First-principles data

GGA-PBEsol predicts that Ti3VWC5 (R3m, rhombohedral) has a density of states within about 0.4 eV of the Fermi level of 0.362 states/eV per atom. LDA gives a neutral Se monovacancy (next to 1 Sn and 2 Ti) in a sheet of ZrTi2SnSe8 (24-atom supercell) (remark: doubtful) an electron affinity of 5.58 eV. HSE06+D3 gives a two-dimensional (2D) nanosheet of SrO4Cl2 (Ccce, orthorhombic) (1 layer thick) an electron affinity of 0.87 eV. PBEsol+D3(BJ) gives Bi2S2Te (R-3m, rhombohedral) a mean electron effective mass of 0.18 m_e. mBEEF predicts that a sheet of SnSSe (C2/c) (1 layer) has a hole mass (harmonic mean over directions) of 0.662 m_e. PET-MAD-S 1.6+D3(BJ) (machine-learned potential) gives P at the Te position (site 2 of 2) in ordered ZnS0.2Te0.8 (Cm, monoclinic) (1 in every 12 substituted) a substitution energy of 0.79 eV. GGA-PBEsol predicts that MgGeNb2O8 (Cm, monoclinic) has a theoretical widest gap near the Fermi level of 3.178 eV and a theoretical gap between filled and empty levels of 3.178 eV. r2SCAN+D3(BJ) gives a BaSrPt(11-20) slab (P3m1, trigonal) (8.8 Å thick film) a density of states within about 0.2 eV of the Fermi level of 0.357 states/eV per atom. HSE12s predicts that ZrVCo4 (F-43m, cubic) (remark: doubtful: the cells may be in different spin or electronic states, so their differences needn't come from the stated change) has a density of states within about 0.4 eV of the Fermi level of 0.614 states/eV per atom, a spin polarisation near the Fermi level of -23.91 % and a largest spin moment on one atom of 1.912 μB. GGA-PBEsol predicts that Sr3Pt (P6_322, hexagonal) has an elastic constant C44 of 13.59 GPa, a Poisson's ratio (Hill average) of 0.263, a longitudinal speed of sound in a polycrystal of 2.860 km/s, a transverse speed of sound in a polycrystal of 1.623 km/s and an elastic Debye temperature of 156.6 K. MS1 gives a neutral Ta monovacancy (site 2 of 3) in Ta6Nb2CN3 (P2/m, monoclinic) (relative to the pure elements, supercell of 24 atoms) (remark: doubtful: it includes the strain energy of another functional's geometry) a formation energy of 2.58 eV. GGA-PBEsol gives LaPtNi3Pd (Imma) a volume of 15.4 Å³/atom. vdW-DF3-opt1 gives a (11-20) film of MgZnIn (about 9 Å thick, with Tl for the outermost In) a theoretical band gap of 0.00 eV. HSE predicts that Ti2Ni2Ga (P4/mbm, tetragonal) (remark: doubtful: it includes the strain energy of another functional's geometry) has a formation energy of -0.50 eV/atom. r²SCAN predicts that a neutral O vacancy in tetragonal ZrOS (P4/nmm) (24-atom cell) has a mean outward shift of the defect site's first shell of neighbours of 0.026 Å and a largest shift of a host atom of 0.057 Å. SG4 gives a Zr4ZnSb(101) slab (P4/mcc, tetragonal) (4.3 Å thick film) a density of states within about 0.2 eV of the Fermi level of 1.204 states/eV per atom. LDA gives a NaIrS2(11-20) slab (P-3m1, trigonal) (9.1 Å thick film) (remark: doubtful: the gap is so narrow that the bands may be crossed or inverted) a theoretical band gap of 0.14 eV. r2SCAN+rVV10 gives a neutral F vacancy (2-fold site) in AgNi2GaF8 (Cmmm) (24-atom cell, from the pure elements) (remark: doubtful: it includes the strain energy of another functional's geometry) a formation energy of 4.48 eV. r²SCAN predicts that a neutral Te monovacancy in La2TeH4 (R-3m, rhombohedral) (relative to the pure elements, supercell of 49 atoms) has a formation energy of 3.99 eV. PBEsol+SOC predicts that a Ta2MnFe(110) slab (P4/mmm, tetragonal) (4.3 Å thick film) (remark: doubtful) has a work function of 4.58 eV. r²SCAN gives La4AlGa3O12 (P-1, triclinic) a formation energy of -3.13 eV/atom. HSE gives Y at the Ca position in ilmenite-type calcium stannate (1 in every 8 substituted) (remark: doubtful: it includes the strain energy of another functional's geometry) a substitution energy of 0.33 eV. rVV10 gives a neutral Se monovacancy (next to 1 Sn and 2 Zr) in Hf2ZrSn2Se10 (P-1, triclinic) (30-atom supercell) a mean outward shift of the defect site's first shell of neighbours of 0.317 Å and a largest shift of a host atom of 0.355 Å. r2SCAN+SOC gives a Sc2Pt2Ga3Al(010) slab (Cm, monoclinic) (6.3 Å thick film) a density of states within about 0.2 eV of the Fermi level of 0.646 states/eV per atom.